DFT results

* alpha-tungsten trioxide (#130), Ni_W defect, x_Ni = 12.5%: DFT-r2SCAN M_tot per cell 2 μ_B
* SrMoWS6 (C2): mBJ calculated energy band gap 0.82 eV
* HgZn4Se2Te3 (R3m), (11-20) surface, 8.5 Å film: DFT-HSE06 average distance from each atom to its closest neighbor 2.545 Å, film thickness (nucleus to nucleus) 7.704 Å, shortest interatomic contact 2.405 Å
* silver aluminum telluride (Ag2AlTe3) (#9): DFT-r2SCAN formation energy from the elements -0.27 eV per atom
* Ca-Zn-Sn compound Ca4Zn3Sn (#166): DFT-PBEsol stiffness matrix element C33 83.87 GPa, stiffness matrix element C44 20.14 GPa, polycrystalline Poisson's ratio ν (Hill average) 0.272, polycrystalline longitudinal sound velocity 4.055 km s⁻¹, speed of sound (shear waves, polycrystal) 2.270 km s⁻¹, Debye temperature Θ_D from the average sound velocity 258.8 K
* HfSn4S2Se8 (P3m1), Fe substituting for Sn (site 2 of 4), 1 in 12: vdW-DF2 (remark: doubtful: the moment doesn't fit the electron count, so bands are partly filled on this k-mesh) M_tot per cell 1.879 μ_B, maximum spin magnetic moment on a single atom 1.890 μ_B
* pyrochlore gadolinium titanate, Lu_Gd defect, site fraction 1/8: DFT-PBEsol lattice parameter a 10.11 Å, average nearest-neighbor distance at the 2-coordinate dopant site 2.125 Å, ΔV_atom/V_atom -0.583 %
* arsenic triselenide (#164), free-standing 2D crystal, N = 2 layers: rVV10 cleaving energy 0.40 J m⁻²